Formula & Symmetry & Functional & Computed electronic band gap [eV] \\
\hline
Zn10SSe8Te & Cm & PBE0@PBE & 2.67 \\